Computed values

A pair made of a nitrogen-site vacancy and boron at the gallium position in GaN (net spin 0 μB at charge +3 and 1 μB at charge +2) was studied in HSE06 + one-dimensional multiphonon theory (remark: one charge is never the lowest (negative U); from an extrapolated curve; other routes probably dominate; such values missed their lab check badly, and real capture can be far faster), where its σ_n(T = 300 K) for direct multiphonon capture of an electron at a defect of charge +3 equals 2.7e-17 cm², its σ_n(T = 150 K) for direct multiphonon capture of an electron at a defect of charge +3 equals 2.4e-18 cm², its σ_n(T = 450 K) for direct multiphonon capture of an electron at a defect of charge +3 equals 2.1e-16 cm², its direct multiphonon rate coefficient for electron capture at room temperature into the defect with initial charge q = +3 equals 7.2e-10 cm³/s and its apparent activation energy for thermally activated electron capture, from σ_n(T) near 300 K, capture at charge +3 equals 0.12 eV.